DFT results

| compound | symmetry | theory | colour CIELAB (L*) | colour CIELAB (a*) | colour CIELAB (b*) | colour CIELAB (C*) |
|---|---|---|---|---|---|---|
| monoclinic PtCoSe4 | #12 | r2SCAN+rVV10 | 76 | -2 | -3 | 4 |
| monoclinic CuZr2Ge2 | #12 | DFT (r2SCAN) | 76 | 0.00 | 3 | 3 |